[r²SCAN+rVV10] one H2O molecule on free-standing graphene with a trivacancy, split apart and chemisorbed (remark: bonds of the sheet break open; one such state, which may not be the lowest): distance of its centre of mass from the sheet's mid-plane = 0.93 Å, lateral distance of its centre of mass from the defect's centre = 0.34 Å, Bader charge of the molecule's atoms together = -0.88 e, shortest distance from the molecule's O to the sheet's C = 1.25 Å, shortest distance from the molecule's H to the sheet's C = 1.07 Å, longest O-H distance between the molecule's formerly bonded atoms = 2.476 Å